Calculated properties

Bi2Pt (space group Pbca, #61) by r2SCAN+rVV10 => shortest Pt–Bi distance 2.75 angstrom
Bi2Pd3Se2 (space group I213, #199) by r2SCAN meta-GGA => shortest Pd–Se distance 2.45 angstrom, shortest Pd–Bi distance 2.84 angstrom
S24AsBr3 (space group R3m, #160) by r2SCAN+rVV10 => d_NN(S–S) 2.05 angstrom, shortest As–Br distance 2.37 angstrom
PdCu3Br8 (space group C2/m, #12) by r2SCAN+rVV10 => shortest Cu–Br distance 2.41 angstrom, shortest Pd–Br distance 2.44 angstrom
IrAgNaF6 (space group P-31c, #163) by r2SCAN meta-GGA => shortest Ir–F distance 1.95 angstrom, shortest Na–F distance 2.29 angstrom, shortest Ag–F distance 2.43 angstrom
Cu3Pb3Sr3O8Cl (space group Pm, #6) by r2SCAN+rVV10 => shortest Cu–O distance 1.84 angstrom, shortest Pb–O distance 2.12 angstrom, shortest Sr–O distance 2.46 angstrom, shortest Sr–Cl distance 3.14 angstrom
ScRhCuAu (space group Pmmm) by r2SCAN meta-GGA => shortest Cu–Au distance 2.69 angstrom, shortest Sc–Rh distance 2.69 angstrom
Pt2MgSrSi2 (space group P-3m1, #164) by r2SCAN meta-GGA => shortest Pt–Si distance 2.45 angstrom, shortest Mg–Pt distance 2.79 angstrom, shortest Sr–Si distance 3.36 angstrom